DFT results

When Ba5B4TeO14 (P4/mnc, tetragonal) is calculated with r2SCAN, the modulus of rigidity (G) is 34 GPa and the E is 89 GPa.